Simulation summary

Compound	Space group	Method	Average interband contribution to Im(ε) in the 800–2500 nm range
CaZrZn2 intermetallic	P4/mmm	r2SCAN	23
titanium niobium telluride (TiNbTe4)	P2/m	r2SCAN+rVV10	17
ScMnSi	P4/nmm	r2SCAN	27
scandium zirconium nitride (ScZr4N)	C2/c	r2SCAN	33
La2Cu4SnGe3	P-4m2	r2SCAN	23
CaYGa4	I-4m2	r2SCAN	16
La4NTeSe2	Cmcm	r2SCAN+rVV10	18
CaZrBi intermetallic	I4/mmm	r2SCAN+rVV10	13